Calculations on Sc5GeSe3S2 (space group Cm) with r²SCAN yield an enthalpy of formation of -1.88 eV atom⁻¹.
With r²SCAN, we obtain for the (110) surface plane of SrV2O6 (strontium metavanadate) (space group C2/m) (10.0 Å thick) (remark: doubtful: the cells may differ in a second way, such as a distortion that only some of them made, so their differences needn't come from the stated change) a γ_surf of 0.51 J/m^2.
Calculations on Ag_{Ta} in Ta2GaC MAX phase (1 in every 16 substituted) with r²SCAN yield a substitution energy of 3.16 eV.
With r²SCAN, we obtain for Cs2CoSe2F (space group P-3m1) an average volume per atom of 24.4 A^3/atom.
With r²SCAN, we obtain for the (110) surface plane of W5Mo (space group C2/m) (6.0 Å thick) an average nearest-neighbour interatomic distance of 2.566 Å, a height difference between the highest and lowest nuclei in the film of 4.564 Å and a shortest nearest-neighbor distance of 2.539 Å.
With HSE06, we obtain for a neutral Ag-on-Ta antisite in TaCo4Ag (space group F-43m) (24-atom cell) (remark: doubtful: the cells may be in different spin or electronic states, so their differences needn't come from the stated change) a D(E) averaged from about 0.4 eV below to about 0.4 eV above E_F of 0.359 states/eV per atom, a spin polarization near the Fermi level of -9.94 %, a total spin moment per cell of 28.5 Bohr magnetons and a largest on-site spin moment of 2.086 Bohr magnetons.
Calculations on Si_{B} (next to 4 As) in B4PAs2Sb (space group R3m) (1 in every 16 substituted) with PBEsol yield a substitution energy of 1.60 eV.
With mBJ, we obtain for Al_{In}^{0} (site 2 of 2) in ScIn2AlO6 (space group R3) (40 atoms per supercell) a computed largest eigenvalue gap in the neighborhood of the Fermi level of 4.632 eV and a computed highest occupied to lowest unoccupied eigenvalue gap of 4.632 eV.
With HISS, we obtain for the (010) surface of Cs2AgCl7 (space group I4/mmm) (3.8 Å film) a computed band gap E_g of 2.11 eV.
With r²SCAN, we obtain for a sheet of Hf2Pt2S3Se5 a lattice parameter along the a axis of 7.360 Å, a lattice parameter b of 12.23 Å and a thickness excluding van der Waals radii of 3.190 Å.
With HSE06, we obtain for Ta3Mo2 (space group I4/mmm) a D(E) averaged from about 0.4 eV below to about 0.4 eV above E_F of 0.760 states/eV per atom.
Calculations on a slab model of the (110) surface of La3RhAu (~12 Å thick, indexed on the ordered crystal's axes, outermost La replaced by Lu) with PBEsol yield an electron work function of 3.15 eV.
In the lab, Cu2CdSiS4 (Pmn21) shows a band gap of 2.45 eV (wurtz-stannite, 300 K, indirect). With HSE03, we obtain for wurtzite-stannite Cu2CdSiS4 a computed largest eigenvalue gap in the neighborhood of the Fermi level of 2.128 eV and a computed highest occupied to lowest unoccupied eigenvalue gap of 2.128 eV.
Calculations on Er_{Y} in Y2NiAs2 (space group P6_3/mmc) (1 in every 12 substituted) with PBEsol yield a substitution energy of 0.17 eV.
With LDA, we obtain for V_{C}^{0} (site 1 of 6) in GeSi3C3Sn (space group P1) (32 atoms per supercell) a D(E) averaged from about 0.4 eV below to about 0.4 eV above E_F of 0.158 states/eV per atom.
Calculations on Bi_{Si} (site 7 of 7) in Sn8Si7C (space group P1) (1 in every 14 substituted) with PBEsol yield a D(E) averaged from about 0.4 eV below to about 0.4 eV above E_F of 0.222 states/eV per atom.